Calculated properties

SrAcAlO4 (space group C2/m) was studied in DFT-r2SCAN, where its optical dielectric constant equals 3.86, its lowest optical phonon frequency at Γ equals 93 cm^-1, its highest Γ-point phonon frequency including LO–TO splitting equals 676 cm^-1 and its mean infrared-active phonon frequency equals 224 cm^-1.
Within DFT-r2SCAN, TaAlCaO5 (space group C2/c) is found to have an optical dielectric constant of 3.66, a lowest optical phonon frequency at Γ of 44 cm^-1, a highest Γ-point phonon frequency including LO–TO splitting of 945 cm^-1, a wavenumber of the lowest infrared-active vibration of 59 cm^-1 and a birefringence Δn at zero frequency of 4.03.
TlScTe2 (space group R-3m) was studied in DFT-r2SCAN, where its optical dielectric constant equals 10.98.
TaTiNdO6 (space group Pna21) was studied in DFT-r2SCAN, where its optical dielectric constant equals 5.17, its lowest optical phonon frequency at Γ equals 56 cm^-1, its highest Γ-point phonon frequency including LO–TO splitting equals 856 cm^-1 and its mean infrared-active phonon frequency equals 140 cm^-1.
Within DFT-r2SCAN, Ni2KS3 (space group R-3m) is found to have an optical dielectric constant of 9.83, a lowest optical phonon frequency at Γ of 88 cm^-1 and a highest Γ-point phonon frequency including LO–TO splitting of 377 cm^-1.
InCdLiO3 (space group C2/m) was studied in DFT-r2SCAN, where its optical dielectric constant equals 4.36, its lowest optical phonon frequency equals 35 cm^-1, its highest Γ-point phonon frequency including LO–TO splitting equals 572 cm^-1 and its frequency of Li vibrating in phase with its periodic images equals 264 cm^-1.
TaBiO4 (space group C2221) was studied in DFT-r2SCAN, where its optical dielectric constant equals 3.81, its lowest optical phonon frequency at Γ equals 52 cm^-1 and its highest Γ-point phonon frequency including LO–TO splitting equals 914 cm^-1.
Within DFT-r2SCAN, NaSbBr2F4 (space group P42/m) is found to have an optical dielectric constant of 2.44, a lowest optical phonon frequency of 17 cm^-1, a highest Γ-point phonon frequency including LO–TO splitting of 608 cm^-1 and a frequency of Na vibrating in phase with its periodic images of 163 cm^-1.